* splitting of surface-bound PF into adsorbed fluorine and phosphorus atoms on Co(0001): RPBE//rev-vdW-DF2 ETS − EIS, with the adsorbed reactant as initial state 0.83 eV
* wurtzite AlN with La on 8.33% of the cation sites, with the dopants filling whole columns along c, stress-free, Al44La4N48 cell, uniform polarization reversal through the layered hexagonal structure: r²SCAN+rVV10 (remark: not checked against measurements) barrier height for polarization switching 306.7 meV per formula unit, energy difference between the reversed and initial states at fixed dopant positions 0.0 meV per formula unit, spontaneous polarisation along c, taken as half the switched charge 130.1 μC/cm2
* Mo(CO)6 adsorbed on Si(100)-(2×1), with one H on each dimer atom, coverage 0.85 per nm², intact: RPBE-D3//r²SCAN+rVV10 (remark: not checked against measurements) E_ads (negative for stable adsorption) -0.39 eV
* NiCp2 adsorbed on bare Mo(110), non-dissociative adsorption, θ = 0.89 nm⁻²: r²SCAN+rVV10 (remark: this method missed its lab check; partly dissociated, with a bond stretched by over 18%; at best metastable, as a reacted form is lower in r2SCAN+rVV10) E_ads (negative for stable adsorption) -3.87 eV
* amorphous mixed oxide of indium, gallium and zinc in the atomic proportions 1:3:6, H atom (neighbours Ga at 1.78 Å (which has 3 O), Zn at 1.88 Å (3 O), Zn at 1.95 Å (3 O); nearest O at 2.68 and 2.73 Å) at an O vacancy holding one H (charge -1; as H on metal; the missing O was bonded to 1 Ga and 3 Zn; nearest metals Ga at 1.8 Å, Zn at 1.9 Å, Zn at 2.2 Å, Zn at 2.6 Å and Zn at 3.3 Å): LAK on r²SCAN geometries (remark: such values missed their lab check, which had only other elements; a learned potential made the glass; metals trap two of the electrons, and in HSE06 such forms are almost never as stable as charge +1; the sign means little, as η is near 1) ²H quadrupole coupling constant C_Q -0.029 MHz, quadrupolar asymmetry parameter ηQ 0.92
* gas-phase dissociative electron attachment e⁻ + InCl2(OSiMe3) → InCl2 + OSiMe3⁻: r²SCAN-D4//ωB97X-D3(BJ) (remark: not checked against measurements) thermochemical threshold at 0 K 0.69 eV
* rock-salt MgO with 4 Be for Mg in 16 formula units, one quasi-random cell, (001) film clamped to the lattice of NbN, space group P1, pseudocubic axes a ≤ b: PBEsol on r²SCAN+rVV10 geometries (remark: not checked against measurements; the rock-salt cell is far from its ideal form) mean Z*aa(Be) 1.79 e, average Born effective charge of Be along the b axis 1.75 e, ⟨Z*cc⟩ of Be 1.88 e, mean Z*aa(Mg) 1.97 e, average Born effective charge of Mg along the b axis 2.00 e, ⟨Z*cc⟩ of Mg 1.93 e
* amorphous InGaZnO4 (cooled at 3 K/ps), O atom (of a hydroxyl; neighbours Ga at 1.97 Å (which has 4 O), In at 2.19 Å (6 O); H at 0.969 Å; 0.97 Å from the defect) at interstitial H (charge -1; as a hydroxyl; nearest metals Ga at 2.4 Å, Ga at 2.5 Å, Zn at 2.5 Å, Ga at 2.8 Å and In at 2.8 Å): r²SCAN ΔSCF (remark: a learned potential made the glass; the structure isn't a minimum in HSE06; metals trap two of the electrons, and in HSE06 such forms are almost never as stable as charge +1; includes a lasting rearrangement of the glass; without the cell's charged background, about 0.2 eV higher per unit of positive charge) O 1s binding energy relative to the average for oxygen in the defect-free film 0.94 eV
* amorphous indium-zinc oxide (1:2 In:Zn), In atom (neighbours O at 2.10, 2.11, 2.17, 2.19 and 2.20 Å; nearest metal Zn at 2.90 Å; 5.07 Å from the defect) at an O vacancy (charge +1; the missing O was bonded to 1 In and 3 Zn; nearest metals Zn at 1.9 Å, Zn at 2.5 Å, In at 2.5 Å, Zn at 2.7 Å and Zn at 3.0 Å): LAK on r²SCAN geometries (remark: a learned potential made the glass; this form is never the stable one in HSE06) spin-up minus spin-down s-electron count in the atomic PAW sphere 0.001 electrons, atomic p spin population (PAW sphere) 0.001 electrons, l = 2 spin population in the atom's PAW augmentation sphere 0.001 electrons
* clean (0001) facet of Ru, (cyclopentadienyl)tris(dimethylamido)hafnium adsorbed on a full inhibitor layer of CF3COOH (bound by CF3COOH → C2O2F3* + ½ H2; 6.3 per nm²), 1.57 nm² periodic slab model: r²SCAN+rVV10 (remark: the adsorbed precursor is ionized, so this holds only at about one per cell) shortest H–F distance between the molecule and an inhibitor (H in the molecule, F in the inhibitor) 2.48 Å, vertical distance of the precursor's Hf above the undisturbed layer's highest heavy atom 4.1 Å, net Bader charge of the adsorbed molecule 0.42 e
* *Ta(NH2)I4 → *Ta(HI)(NH)I3 on ε-TaN(10-11) (N-terminated): harmonic transition-state theory on RPBE//rev-vdW-DF2 (remark: the barrier may be far too high, as the path may not begin at the reactant's lowest pose; only an estimate, as no saddle converged; a reactant or product has no intact minimum) log10(kf/s⁻¹) at 200 °C -18.5, log10(kf/s⁻¹) at 300 °C -12.8, log10(kf/s⁻¹) at 400 °C -8.7
* surface reaction CH3NH* → CH2NH* + H* on the Ni-terminated δ-Ni2Si(100) surface (axes b < a < c): harmonic transition-state theory on rev-vdW-DF2 (remark: this method missed its lab check on barriers) log10(kf/s⁻¹) at 200 °C 4.3, log10(kf/s⁻¹) at 300 °C 5.8, log10(kf/s⁻¹) at 400 °C 6.9, log10 of the reverse rate coefficient in s⁻¹ per surface site at 300 °C, for unit coverages of the reacting species 9.4